crystal	space group	method	energy of formation [eV per atom]
KPt$_{2}$In	I$\bar{4}$2d, tetragonal	r2SCAN+rVV10	0.1